Calculated properties

At the PBE+U level, CoCrO(AsO4) (space group C2/c) shows an atomic volume of 12.1 A^3/atom.
According to hybrid DFT (HSE06), PdTe2I6 (space group P-1) has a computed energy gap of 1.81 eV.
Experiment gives SnBr2 (Pnma) a formation enthalpy of -63.6 kcal/mol (single crystal, 298 K). At the optB86b-vdW level, SnBr2 (space group Pnma) shows a heat of formation of -0.79 eV/atom.
At the DFT (r2SCAN) level, Ru3LuB2 (space group P6/mmm) shows a heat of formation of -0.51 eV/atom.